Calculated properties

| Compound | Symmetry | Theory | Result |
|---|---|---|---|
| NaBiSe2 | No. 166 | r²SCAN+rVV10 | volume 26.4 Å³ per atom |
| ZrNiRhZn | I-4m2 | r2SCAN | Zr 4d electron count per atom (filled states) 3.2; occupied Zr 4d band centre relative to EF -2.86 eV; Ni 3d electron count per atom (filled states) 8.9; occupied Ni 3d band centre relative to EF -2.08 eV; Rh 4d electron count per atom (filled states) 8.5; occupied Rh 4d band centre relative to EF -2.89 eV |
| AgNiPdO4 | No. 74 | r²SCAN+U | d ln M/d ln V 1.50; B 146 GPa |
| Ni2PtZn | No. 119 | r2SCAN | Ni 3d electron count per atom (filled states) 8.8; occupied Ni 3d band centre relative to EF -1.99 eV; Pt 5d electron count per atom (filled states) 9.2; occupied Pt 5d band centre relative to EF -3.77 eV; Zn 3d electron count per atom (filled states) 10; occupied Zn 3d band centre relative to EF -7.40 eV |